Simulation summary

## NiAu2Zn, film with its surfaces parallel to the (110) planes, around 8 angstroms thick, outermost gold swapped out for silver
WC results
workfunction: 4.34 eV

## SnTe2 (P-3m1), (11-20) surface, 10.7 Å film
optPBE-vdW results
workfunction: 4.97 eV

## Ti2N(10-11) surface (P-31m), 6.5 Å thick film
vdW-DF2 results
workfunction: 3.44 eV

## Fe2Al(110) surface (I41/amd), 5.0 Å thick film
DFT-HSE06 results
workfunction: 3.95 eV